Calculated properties

3C-SiC, substitutional Ga impurity at the Si site (Ga_Si), [defect] = 1×10²⁰ cm⁻³, q = -1, ignoring scattering from mobile carriers by PBEsol (partly with r2SCAN force constants) + T-matrix and Boltzmann transport (remark: the same calculation in r2SCAN missed its lab check on dopants that give free carriers; the defect's scattering is probably a little low) -> average inverse phonon lifetime due to defects at 2 THz 0.24 ns⁻¹, average inverse phonon lifetime due to defects at 3 THz 1.9 ns⁻¹, average inverse phonon lifetime due to defects at 4 THz 14 ns⁻¹, average inverse phonon lifetime due to defects at 6 THz 280 ns⁻¹, average inverse phonon lifetime due to defects at 8 THz 80 ns⁻¹, average inverse phonon lifetime due to defects at 12 THz 67 ns⁻¹